1. Ir(hfac)(CO)2 adsorbed on Ir(211) precovered with 7.7 O per nm², 1.82 nm² cell, hfac: hexafluoroacetylacetonate: rev-vdW-DF2 longest carbon-fluorine bond length in the adsorbate 1.36 Å
2. Cu(hfac)(cod) adsorbed on Al-terminated θ-CuAl2(001) precovered with 3.8 CH3 per nm², 1.83 nm² cell, cod: 1,5-cyclooctadiene, hfac: hexafluoroacetylacetonate: rev-vdW-DF2 (remark: the surface itself rearranges; a bond is so stretched that an adsorbate may be little more than its pieces; an adsorbed state may be short-lived; it may split as it lands; the search may have missed a lower arrangement of the layer) longest carbon-fluorine bond length in the adsorbate 1.38 Å